Calculated properties

r2SCAN+rVV10, for the best-conducting or the mean polarisation run on rhombohedral YNiGa₄Ge₂ (R-3m, rhombohedral) finished: first plasmon energy E_p (best-conducting or mean polarisation) = 15.47 eV
r2SCAN+rVV10, for the best-conducting or the mean polarisation run on trigonal Y₃C₂ (P-3m1, trigonal) finished: first plasmon energy E_p (best-conducting or mean polarisation) = 12.30 eV